Calculations on cuprite-type Ag2O with WC (remark: doubtful: it includes the strain energy of another functional's geometry) yield an E_f of 0.0 eV per atom. In the lab, Ag2O (Pn-3m) shows a formation enthalpy of -30.6 kJ/mol (298 K).
With PBE+D3(BJ), we obtain for rhombohedral ZnBi2Se4 (R-3m, no. 166) an E_f of -0.4 eV per atom.
Calculations on a two-dimensional (2D) nanosheet of WMoS4 with revPBE yield an E_f of -0.9 eV per atom.
Calculations on triclinic Li8Se3SO16 (P1, no. 1) with SevenNet-0 (machine-learned potential) yield an E_f of -1.6 eV per atom.
Calculations on rhombohedral PbSb2Te4 (R-3m, no. 166) with rev-vdW-DF2 yield an E_f of -0.2 eV per atom.
Calculations on orthorhombic NbWTe4 (Pmn2_1, no. 31) with MACE-MPA-0 (machine-learned potential) (remark: doubtful: it includes the strain energy of another functional's geometry) yield an E_f of -0.3 eV per atom.
Calculations on trigonal NiZnSn2 (P-3m1, no. 164) with LDA yield an E_f of -0.1 eV per atom.
With PBE+D3(BJ), we obtain for monoclinic VSnSe4 (P2/m, no. 10) an E_f of -0.4 eV per atom.
With PBE+D3(BJ), we obtain for a sheet of YInCl2 (R3m) (1 layer) an E_f of -1.1 eV per atom.
Calculations on orthorhombic In4GaP5 (Imm2, no. 44) with SCAN (remark: doubtful: it includes the strain energy of another functional's geometry) yield an E_f of -0.4 eV per atom.
Calculations on a two-dimensional (2D) nanosheet of beta-InSe (layer number N = 1) with PBE+D3(BJ) yield an E_f of -0.4 eV per atom.
With PET-OMat-S (machine-learned potential), we obtain for a sheet of InAsS4 (P2/m) (1 layer) (remark: doubtful: it includes the strain energy of another functional's geometry) an E_f of -0.1 eV per atom.
Calculations on a two-dimensional (2D) nanosheet of trigonal Sc2Ge2S5 (P-3m1, no. 164) (layer number N = 1) with LDA yield an E_f of -1.3 eV per atom.
Calculations on tetragonal LiAgCl2 (P4/mmm, no. 123) with GGA-PBEsol yield an E_f of -1.1 eV per atom.
With GGA-PBEsol, we obtain for monoclinic Ag3AuHg4Te4I4 (Pm, no. 6) an E_f of -0.2 eV per atom.
With r²SCAN, we obtain for rhombohedral Zr2IrAuSn2 (R3m, no. 160) (remark: doubtful: it includes the strain energy of another functional's geometry) an E_f of -0.8 eV per atom.
With SevenNet-l3i5 (machine-learned potential), we obtain for monoclinic MgZn2Si2GeP6 (Cm, no. 8) an E_f of -0.2 eV per atom.
With PET-MAD-S 1.6+D3(BJ) (machine-learned potential), we obtain for rhombohedral Zn2SnGeS6 (R3, no. 146) an E_f of -0.5 eV per atom.
With LDA, we obtain for hexagonal InP (P6_3/mmc, no. 194) (remark: doubtful: it includes the strain energy of another functional's geometry) an E_f of 0.0 eV per atom. When InP (F-43m) is measured, the formation enthalpy is -88.7 kJ/mol (298 K).
Calculations on hexagonal InGa3C3 (P-6m2, no. 187) with PET-OMat-S (machine-learned potential) yield an E_f of 0.7 eV per atom.
With GGA-PBEsol, we obtain for orthorhombic GeC2O6 (C222, no. 21) an E_f of -1.0 eV per atom.
Calculations on monoclinic Zn2HfSnO6 (Cm, no. 8) with SevenNet-l3i5+D3(BJ) (machine-learned potential) yield an E_f of -2.1 eV per atom.
With LDA, we obtain for a two-dimensional (2D) nanosheet of rhombohedral SnHfO3 (R-3, no. 148) (layer number N = 1) (remark: doubtful: it includes the strain energy of another functional's geometry) an E_f of -2.8 eV per atom.
With MACE-MPA-0 (machine-learned potential), we obtain for rhombohedral NaBa3SbO6 (R-3c, no. 167) an E_f of -2.4 eV per atom.
With PET-MAD-S 1.6 (machine-learned potential), we obtain for orthorhombic HfZrTiN3 (Imm2, no. 44) an E_f of -1.9 eV per atom.
Calculations on RuNiGeSi (P21) with GGA-PBE (remark: doubtful: it includes the strain energy of another functional's geometry) yield an E_f of -0.4 eV per atom.
With vdW-DF-C09, we obtain for orthorhombic Hf2Zr3Si2N3 (Immm, no. 71) (remark: doubtful: it includes the strain energy of another functional's geometry) an E_f of -1.3 eV per atom.
With PBE+D4, we obtain for rhombohedral InAlCTe (R3m, no. 160) (remark: doubtful: it includes the strain energy of another functional's geometry) an E_f of 0.3 eV per atom.
With r²SCAN, we obtain for rhombohedral Rb4Au7Sn2 (R-3m, no. 166) an E_f of -0.4 eV per atom.
Calculations on monoclinic Mg2CdZnO4 (Pm, no. 6) with MACE-MPA-0 (machine-learned potential) yield an E_f of -2.0 eV per atom.
With PET-MAD-S 1.6 (machine-learned potential), we obtain for monoclinic TaWC2 (C2/m, no. 12) an E_f of -0.3 eV per atom.
Calculations on a two-dimensional (2D) nanosheet of trigonal Pb3CSe (P3m1, no. 156) (layer number N = 1) with PET-MAD-S 1.6 (machine-learned potential) (remark: doubtful: it includes the strain energy of another functional's geometry) yield an E_f of 0.5 eV per atom.